DFT results

Q: What does HSE06 on r2SCAN geometries give for an O atom (bonded to 1 In, 2 Ga and 1 Zn; 3.79 Å from the defect) at an O vacancy holding one H (charge -1; as H on metal; the missing O was bonded to 2 Ga and 2 Zn; nearest metals Zn at 1.3 Å, Zn at 1.6 Å, Ga at 2.3 Å, In at 2.8 Å and Ga at 3.2 Å) in amorphous InGaZnO4 cooled from the melt at 3 K/ps (remark: such values missed their lab check; a learned potential made the glass; it may ionize in a larger cell; metals trap two of the electrons, and in HSE06 such forms are almost never as stable as charge +1; the sign means little, as η is near 1)?
A: The quadrupole coupling C_Q of ¹⁷O is -3.20 MHz.